| Compound | Space group | Method | Result |
|---|---|---|---|
| NaPaRb$_2$Se$_4$ | P2/m | r2SCAN+rVV10 | mean atomic volume 30.9 Å³/atom |
| K4AgAt3 | Cmmm | r2SCAN+rVV10 | ΔE$_{hull}$ 83 meV per atom; volumetric mass density 4.12 g cm⁻³; formation energy with SOC -0.947 eV atom⁻¹ |
| Fe$_3$Pd$_4$Rh | Pmma | r2SCAN meta-GGA | free-carrier plasma frequency 4.41 eV; Fermi velocity v$_F$ (rms) 4.39 ×10⁵ m/s; ρ$_{0λ}$ product 14.1 ×10⁻¹⁶ Ω m²; ω$_p$,min 4.20 eV; largest principal value of ω$_p$ 4.67 eV; resistivity–mean free path product along the best axis 12.9 ×10⁻¹⁶ Ω m² |
| MnB2O4 | P21/c | r2SCAN+U | number of 3d electrons per manganese atom in filled states 5.2; occupied Mn 3d band center relative to the valence band maximum -2.21 eV; number of 2p electrons per boron atom in filled states 1.1; occupied B 2p band center relative to the valence band maximum -6.79 eV; number of 2p electrons per oxygen atom in filled states 5.0; occupied O 2p band center relative to the valence band maximum -4.25 eV |